DFT results

Formula  Case  Functional  Remark  ¹⁷O NMR quadrupolar coupling parameter C_Q [MHz]
amorphous InGaZnO4 (cooled at 270 K/ps)  O atom (bonded to 1 In, 1 Ga and 2 Zn; 3.86 Å from the defect) at interstitial H (charge -1; as H on metal; nearest metals Ga at 1.6 Å, Ga at 2.0 Å, In at 2.6 Å, Zn at 3.5 Å and Zn at 3.5 Å)  HSE06 on r²SCAN geometries  such values missed their lab check; a learned potential made the glass; usually not the lowest form at this charge  2.52